Formula, Symmetry, System, Functional, Remark, Electron work function [eV]
orthorhombic ordered WGe0.5Si1.5(0 1 0) surface, "Immm, #71", 4.0-Å-thick slab, GGA-PBEsol, -, 4.5
monoclinic NbW4Mo(1 0 0) surface, "C2/m, #12", 7.8-Å-thick slab, r2SCAN+SOC, -, 4.4
CoNi2Se4, C2/m, "(001) surface, 15.9 Å film", HSEsol, -, 5.3
LaGeI, P-3m1, "sheet, 2 layers", LDA, doubtful, 4.4
Au2Al, Cmc21, "(010) surface, 17.7 Å film", r2SCAN+D3(BJ), doubtful, 4.7
Fe3Pt2, -, "thin (001)-oriented layer, slab thickness ca. 9 Å, Miller indices {100} referred to the underlying cubic lattice", vdW-DF-cx+SOC, -, 4.6
orthorhombic Pt5Cu6Zn(0 0 1) surface, "Immm, #71", 5.7-Å-thick slab, r²SCAN, -, 5.2
oP10-chromium tetraboride(0 0 1) surface, -, 8.5-Å-thick slab, LDA, -, 4.9
Mg3Sc4Cu, P4/mmm, "(110) surface, 11.5 Å film", HSE, -, 3.5
tetragonal Fe2PtNi(1 0 0) surface, "I4/mmm, #139", 7.3-Å-thick slab, LDA, -, 5.1
Hf3Zn2In, P4/mmm, "(101) surface, 11.7 Å film", HSEsol, -, 4.1
tetragonal Fe3B2(1 0 1) surface, "P4/mbm, #127", 7.5-Å-thick slab, HSE, doubtful, 4.2
orthorhombic Ca2ScO3(0 0 1) surface, "Immm, #71", 4.9-Å-thick slab, r²SCAN, -, 3.1
hexagonal SrZn2(11-20) surface, "P6/mmm, #191", 11.1-Å-thick slab, GGA-PBEsol, -, 3.1
monoclinic ZrNbTe4, "C2/m, #12", "2D form, 2-layer-thick film", rVV10, -, 4.8
InGa5TeSe5, -, "neutral missing Ga atom (v(Ga)) (site 4 of 5) in a sheet, simulation box of 36 atoms", GGA-PBEsol, doubtful, 5.4
orthorhombic LaPt2Ge(1 0 0) surface, "Pnma, #62", 11.4-Å-thick slab, r2SCAN+SOC, -, 4.6
monoclinic Ni3Sb2As2(0 1 0) surface, "P21/c, #14", 12.7-Å-thick slab, r2SCAN+rVV10, -, 4.9
Hf2Ni4ZnGa, -, "(10-10) film, about 10 Å thick", r²SCAN, -, 3.8
Sr2PdAg, -, "(110) film, about 13 Å thick, with Cu for the outermost Ag", LDA, -, 1.8
rhombohedral CoCu(11-20) surface, "R-3m, #166", 7.4-Å-thick slab, r2SCAN+rVV10, -, 4.5
tetragonal ordered NiGa0.8Al0.2(1 1 0) surface, "P4/mmm, #123", 8.2-Å-thick slab, HSE, -, 4.8
monoclinic SrLaO4(0 1 0) surface, "Cm, #8", 6.1-Å-thick slab, GGA-PBEsol, -, 4.2
monoclinic Sr5Ga2(0 0 1) surface, "C2/c, #15", 12.1-Å-thick slab, HSE, -, 2.7
cubic MnIrCoAl(1 1 0) surface, "F-43m, #216", 8.3-Å-thick slab, HSE, doubtful, 4.6
IrPt3Ni3, R-3, "(10-11) surface, 11.0 Å film", HISS, -, 5.0
Ca2Mg2Cu, -, "thin (11-20)-oriented layer, thickness: approx. 8 Å, indexing: ordered cell", AM05, -, 2.4
tetragonal ZrMn2B2(1 0 0) surface, "I4/mmm, #139", 6.7-Å-thick slab, HISS, doubtful, 4.1
hexagonal Nb2Co3Ge(10-10) surface, "P63/mmc, #194", 12.6-Å-thick slab, GGA-PBEsol, -, 4.4
Sc4WRu5, P4/mmm, "(110) surface, 6.6 Å film", HSE, -, 4.3
tetragonal Cu8P(1 0 0) surface, "I4/mmm, #139", 3.8-Å-thick slab, HSE, doubtful, 3.9
monoclinic TaSnS4, "P21/m, #11", "2D form, 1 layer thick", rev-vdW-DF2, -, 5.8